DFT results

According to PBE, LiAlS2 (Pna2_1) has a calculated bandgap of 4.1 eV.